DFT results

With PBEsol+DMFT, we obtain for Ti2AgAu5 (Cmmm) a calculated band gap of 0.00 eV.
Calculations on Zr2Mo (C2/m, No. 12) (cell parameters taken from Ti2Mo) with rSCAN yield a calculated band gap of 0.00 eV.
Calculations on Sb3PS2Se4 (Cm, No. 8) with HSE06+D3(BJ) yield a calculated band gap of 0.91 eV.
With PBEsol, we obtain for Tl2MoCl6 (Fm-3m, No. 225) a calculated band gap of 0.00 eV.
Calculations on Li (Im-3m) (+2.4% uniaxial strain along [001]) with WC yield a calculated band gap of 0.00 eV. As measured, unstrained Li (bcc, Im-3m) has a band gap of 0 eV (a metal, no gap).
With PBEsol, we obtain for CaSn2Te3 (Immm, No. 71) a calculated band gap of 0.55 eV.
With HISS, we obtain for Zn3Al (C2/m) (-2% biaxial strain in the (010) plane) a calculated band gap of 0.00 eV.
Calculations on BaAu (P63/mmc, No. 194) (cell parameters taken from BaIr) with HISS yield a calculated band gap of 0.00 eV.
Calculations on fcc Al with OFR2 yield a calculated band gap of 0.00 eV. In experiments on Al (Fm-3m), the band gap is 0 eV (a metal, no gap).
Calculations on Sr2HfO3F2 (P4/nmm, No. 129) with HSE06 yield a calculated band gap of 5.22 eV.
Calculations on ordered Mg0.75Zn0.25O (R-3m, No. 166) with PBEsol yield a calculated band gap of 3.26 eV.
With PBEsol, we obtain for TiW3S6Te2 (P3m1) a calculated band gap of 0.00 eV.
With PBEsol+DMFT, we obtain for CaNi (P63/mmc, No. 194) a calculated band gap of 0.00 eV.
With B3LYP, we obtain for Nb4Rh4Ga2BiSb (I-4, No. 82) a calculated band gap of 1.31 eV.
Calculations on Sc3GeSe2 (Immm, No. 71) (uniaxial strain ε = -3% along [100]) with HSE12 yield a calculated band gap of 0.00 eV.
With HSE06, we obtain for V2MoCr (F-43m, No. 216) a calculated band gap of 0.00 eV.